| Crystal | Space group | Case | Functional | Remark | Result |
|---|---|---|---|---|---|
| hydrogen-passivated Ge(100)-2×1 surface with one hydrogen atom on each dimer atom | - | etch step F2(g) → F (on a further Ge) + F (on the site's own Ge), with none of the surface's bonds parted, though Ge-Ge is stretched to 3.0 Å (the first reaction of F2 near the Ge-Ge back bond of (*Ge)2GeF2; once the site has reacted with 1 HF), 1.28 nm² cell | RPBE//r2SCAN+rVV10 | not checked against measurements | relative energy of the product (separated reactants = 0) -4.09 eV |
| Co | Fm-3m | solute Ag on the (111) surface, unreconstructed, with the B step (close-packed, with a triangular microfacet), on the vicinal (332) surface with terraces 11.3 Å wide, one Ag per 7.3 Å of step, with Ag in place of a top-layer Co atom in the terrace's middle | RPBE on rescaled PBEsol geometries | - | atomic magnetic moment of silver 0.0 μ_B |